DFT results

Task: estimate the r2SCAN+U shifted to the HSE06 gap result for orthorhombic LiAgUBr$_6$ (space group Pnn2).
Answer: refractive index for 589 nm light polarised parallel to the a-axis 2.03, real part of the refractive index for E ∥ b at 589 nm 2.03 and real part of the refractive index for E ∥ c at 589 nm 2.05

Q: What does r2SCAN+rVV10 shifted to the HSE06 gap give for Rb2K3S3 (space group I4/m)?
A: The RI at 589 nm (polarization ⊥ c) is 1.87 and the real part of the refractive index for E ∥ c at 589 nm is 1.96.

Q: What does r2SCAN shifted to the HSE06 gap + SOC give for tetragonal AcBi$_2$O$_4$Br (space group P4/mmm)?
A: The RI at 589 nm (polarization ⊥ c) is 2.56 and the real part of the refractive index for E ∥ c at 589 nm is 2.28.

Task: estimate the r2SCAN shifted to the HSE06 gap result for monoclinic Cs$_2$TeF$_7$ (space group C2/c).
Answer: refractive index (589 nm, 8° from c) 1.49, real part of the refractive index for E ∥ b at 589 nm 1.57 and RI at 589 nm (almost normal to the bc plane) 1.58

Task: estimate the r2SCAN shifted to the HSE06 gap result for orthorhombic Gd$_3$O$_4$Cl (space group Cmcm).
Answer: refractive index for 589 nm light polarised parallel to the a-axis 1.95, real part of the refractive index for E ∥ b at 589 nm 1.94 and real part of the refractive index for E ∥ c at 589 nm 1.96

Task: estimate the r2SCAN+rVV10 shifted to the HSE06 gap result for Cs2Li4BiSb (space group Pmm2).
Answer: refractive index for 589 nm light polarised parallel to the a-axis 3.03, real part of the refractive index for E ∥ b at 589 nm 3.26 and real part of the refractive index for E ∥ c at 589 nm 3.34

Q: What does r2SCAN+U shifted to the HSE06 gap give for triclinic BaCoP$_2$O$_7$ (space group P$\bar{1}$)?
A: The n(589 nm) at 12° from the b axis is 1.69, the refractive index (589 nm, 24° from c) is 1.70 and the index of refraction at 589 nm along a principal axis tilted 31° from a is 1.71.

Task: estimate the r2SCAN+rVV10 shifted to the HSE06 gap result for trigonal TlPbInBr$_6$ (space group P$\bar{3}$1c).
Answer: RI at 589 nm (polarization ⊥ c) 2.15 and real part of the refractive index for E ∥ c at 589 nm 2.10

Task: estimate the r2SCAN+rVV10 shifted to the HSE06 gap result for triclinic AgGaI$_2$Br$_2$ (space group P1).
Answer: refractive index (589 nm, 34° from c) 2.04, index of refraction at 589 nm along a principal axis tilted 5° from a 2.08 and n(589 nm) at 48° from the b axis 2.13

Task: estimate the r2SCAN+U shifted to the HSE06 gap result for trigonal YbFeTeO$_6$ (space group P$\bar{3}$1c).
Answer: RI at 589 nm (polarization ⊥ c) 1.93 and real part of the refractive index for E ∥ c at 589 nm 1.89

Task: estimate the r2SCAN+U shifted to the HSE06 gap result for triclinic Na$_2$NiZr(P$_2$O$_7$)$_2$ (space group P1).
Answer: refractive index (589 nm, 48° from c) 1.66, index of refraction at 589 nm along a principal axis tilted 42° from a 1.68 and n(589 nm) at 16° from the b axis 1.69

Q: What does r2SCAN shifted to the HSE06 gap give for CdPa2O6 (space group Immm)?
A: The refractive index for 589 nm light polarised parallel to the a-axis is 2.27, the real part of the refractive index for E ∥ b at 589 nm is 2.27 and the real part of the refractive index for E ∥ c at 589 nm is 2.33.

Task: estimate the r2SCAN+U shifted to the HSE06 gap result for tetragonal CuNiTeO$_6$ (space group P4$_2$nm).
Answer: RI at 589 nm (polarization ⊥ c) 4.36 and real part of the refractive index for E ∥ c at 589 nm 5.04

Q: What does r2SCAN+U shifted to the HSE06 gap give for rhombohedral NiTi$_3$V$_2$(PO$_4$)$_6$ (space group R3)?
A: The RI at 589 nm (polarization ⊥ c) is 1.90 and the real part of the refractive index for E ∥ c at 589 nm is 0.67.

Task: estimate the r2SCAN+rVV10 shifted to the HSE06 gap result for ZnAu2(CN)8·8H2O (space group P-1).
Answer: index of refraction at 589 nm along a principal axis tilted 10° from a 1.50, n(589 nm) at 27° from the b axis 1.67 and refractive index (589 nm, 36° from c) 1.71

Task: estimate the r2SCAN shifted to the HSE06 gap result for tetragonal ordered Rb$_{0.25}$K$_{0.75}$O$_2$ (space group I4/mmm).
Answer: RI at 589 nm (polarization ⊥ c) 1.58 and real part of the refractive index for E ∥ c at 589 nm 1.61

Q: What does r2SCAN+rVV10 shifted to the HSE06 gap give for triclinic C$_{15}$H$_{13}$IN$_2$OS (space group P$\bar{1}$)?
A: The n(589 nm) at 40° from the b axis is 1.63, the refractive index (589 nm, 32° from c) is 2.08 and the index of refraction at 589 nm along a principal axis tilted 50° from a is 2.15.

Task: estimate the r2SCAN+rVV10 shifted to the HSE06 gap result for monoclinic C$_9$H$_{10}$AgNO$_2$ (space group P2$_1$).
Answer: refractive index (589 nm, 18° from c) 1.76, real part of the refractive index for E ∥ b at 589 nm 1.78 and index of refraction at 589 nm along a principal axis tilted 34° from a 1.89

Q: What does r2SCAN+rVV10 shifted to the HSE06 gap give for orthorhombic K$_8$Sb$_2$Po (space group Immm)?
A: The refractive index for 589 nm light polarised parallel to the a-axis is 2.84, the real part of the refractive index for E ∥ b at 589 nm is 2.76 and the real part of the refractive index for E ∥ c at 589 nm is 3.04.

Task: estimate the r2SCAN+rVV10 shifted to the HSE06 gap result for monoclinic C$_{17}$H$_{15}$BrOS (space group P2$_1$).
Answer: index of refraction at 589 nm along a principal axis tilted 39° from a 1.68, real part of the refractive index for E ∥ b at 589 nm 1.91 and refractive index (589 nm, 30° from c) 2.38

Q: What does r2SCAN+rVV10 shifted to the HSE06 gap give for Sn2Se3S (space group Pmn21)?
A: The refractive index for 589 nm light polarised parallel to the a-axis is 3.41, the real part of the refractive index for E ∥ b at 589 nm is 3.43 and the real part of the refractive index for E ∥ c at 589 nm is 3.61.

Q: What does r2SCAN shifted to the HSE06 gap give for K2Al2As2O7 (space group P-3m1)?
A: The RI at 589 nm (polarization ⊥ c) is 1.71 and the real part of the refractive index for E ∥ c at 589 nm is 1.65.

Q: What does r2SCAN shifted to the HSE06 gap give for monoclinic Rb$_3$Ca$_2$PuO$_6$ (space group C2/m)?
A: The refractive index at 589 nm normal to the ab plane is 1.82, the refractive index for 589 nm light polarised parallel to the a-axis is 1.88 and the real part of the refractive index for E ∥ b at 589 nm is 1.88.

Task: estimate the r2SCAN+rVV10 shifted to the HSE06 gap result for tetragonal AmTe$_2$O$_5$Br (space group I4/mmm).
Answer: RI at 589 nm (polarization ⊥ c) 2.33 and real part of the refractive index for E ∥ c at 589 nm 2.17